Simulation summary

a Si dangling bond (backed by one Ge, one O and one Si) near the interface of HfO2/SiO2 on Si0.5Ge0.5(001) strained to Si, 0.4 Å into the Si0.5Ge0.5 from interface 4, the lower (001) face of Si0.5Ge0.5 against SiO2, total charge 0, reaction: Si-H + H′2 → Si-H′ + HH′ by r²SCAN+rVV10 (remark: one path at one site in one model; the same calculation in HSE06 missed its lab check) → E(initial) w.r.t. isolated passivated site (q = 0) + gas-phase H2 -0.27 eV, transition-state energy relative to the isolated neutral passivated site and gas-phase H2 2.05 eV
adsorbate-free β-Si3N4(0001), Cl atom (bonded to Ta, and to Si of the surface; Cl-Ta 2.45 Å, Cl-surface Si 2.24 Å; one of 2 alike) of intact adsorbed TaCl5, adsorbed at a surface density of 0.67 × 10¹⁴ per cm² by HSE06 ΔSCF on r²SCAN+rVV10 geometries (remark: not checked against measurements; the surface is metastable, as it has a lower form; partly dissociated, with a bond stretched by over 18%) → Cl 2p3/2 core-level shift vs. the mean of the 5 Cl atoms bonded to Ta in gas-phase TaCl5 0.10 eV
zirconium nitride ZrN (space group Fm-3m, no. 225), randomly distributed substitutional B on N sites, 6% of N sites, equivalent to 2.9 per 100 total lattice sites by r²SCAN on PBEsol geometries → Fermi-level DOS per atom 0.33 states/(eV atom)
Al(CH3)I(ads) → Al(CH3)(ads) + I(ads) on Al/Cu-terminated η2-CuAl(001) in the b < c < a axis setting by rev-vdW-DF2 (remark: the saddle has no imaginary mode on a rigid slab) → breaking Al-I bond distance at the TS 3.42 Å, change in forward activation energy on including zero-point energy -0.01 eV
Nb/Mo(110), single adatom at a close-packed step by transition-state theory on RPBE with r²SCAN+rVV10's prefactor (remark: the same calculation in r2SCAN+rVV10 missed its lab check on barriers; the prefactor is assumed, and may be tenfold off) → exchange rate per path for step descent at 25 °C 4.4 s⁻¹, exchange rate per path for step descent at 100 °C 940 s⁻¹, exchange rate per path for step descent at 250 °C 430000 s⁻¹, exchange rate per path for step descent at 400 °C 1.3e+07 s⁻¹
an extra P atom in amorphous Ru50Zr50, relaxed from the largest voids, mean over sites by r2SCAN (remark: not checked against measurements; a learned potential made the glass) → solution energy referenced to bulk P -2.02 eV, solution energy at the easiest hop's saddle against bulk P -1.27 eV
a-InGaZnO4, reaction In-O + NH3 → In-NH2 + H-O of one molecule with one In-O bond, at one 2.12 Å bond picked for a low transition state, with the attacked In bonded to 6 O, and the leaving O to 1 Zn and 2 In at angles of 116° and 138° to the bond, before the molecule comes by r²SCAN+rVV10 (remark: a learned potential made the glass) → net atomic charge on the attacked In (Bader) 1.94 e, Bader effective charge of the departing O atom -1.27 e
4H-SiC, Mg substitutional on Si (MgSi), 4H polytype, charge -1, spin 1/2, on the quasi-cubic site of Si, about Cs symmetry, nucleus: C with 4 Si at 1.87 to 1.90 Å, 6.4 Å from the atom with the most spin, mean of 2 alike by DD-PBE0 on HSE06 geometries → isotropic ¹³C hyperfine coupling constant 1.96 MHz, axial component b of the carbon-13 hyperfine tensor (A∥ = a + 2b) 2.97 MHz, net spin within the atom's Voronoi cell 0.025 electrons
Ir(Me-amd)(CO)2* → Ir(CH3NC(CH3)NCH2)(CO)2* + H* on Ir(111) with 6.2 CH3 nm⁻² preadsorbed, 1.61 nm² cell, Me-amd: N,N'-dimethylacetamidinate by harmonic transition-state theory on RPBE//rev-vdW-DF2 (remark: may be too fast, as any rise to the separated fragments isn't counted) → log10 of the reactive uptake coefficient at 300 °C, excluding site blocking by the layer -28.7
an N vacancy near the interface of SiO2 on Si3N4 (model 2), 2.2 Å into the amorphous Si3N4 from interface 2, at a site bonded to 3 Si by r2SCAN (remark: one site in one model; the defect moves or rebonds away from this site; the same calculation in HSE06 missed its lab check) → effective electron correlation energy, U_eff, of the defect in charge state -2 -0.29 eV
the reaction Pt(CH2CHCH2)(CH2CHCH)* → Pt(CH2CHCH2)* + CH2CHCH* on Si-terminated PtSi(011) (axes b < a < c) by harmonic transition-state theory on RPBE//rev-vdW-DF2 (remark: the barrier may be far too high, as the path may not begin at the reactant's lowest pose) → log10(k1/s⁻¹), forward step, T = 200 °C 8.3, log10(k1/s⁻¹), forward step, T = 300 °C 9.1, log10(k1/s⁻¹), forward step, T = 400 °C 9.7, log10 of the backward rate constant in site⁻¹ s⁻¹ at 300 °C and unit coverages 4.8
an O vacancy in amorphous In-Si-Zn oxide (In:Si:Zn = 3:1:2), mean over sites by DD-PBE0 (remark: a learned potential made the glass; not checked against measurements; in r2SCAN it would probably ionise first at most sites; a larger cell would probably lower r2SCAN's barrier at most sites) → Em,min for one vacancy hop, q = 0 1.75 eV